At the MACE-MPA-0 (machine-learned potential) level, AlGaNb₂Zr₂ [I4mm, No. 107] shows a formation energy of -0.4 eV/atom.
According to PBEsol, NbO₈VY₂ [I4̄m2, No. 119] has a formation energy of -3.1 eV/atom.
According to HSE06, Ga₃SSe₃ [R3̄m, No. 166] has a formation energy of -0.5 eV/atom.
At the PET-OMat-S (machine-learned potential) level, Al₂Pd₅Y [I4/mmm, No. 139] shows a formation energy of -0.9 eV/atom.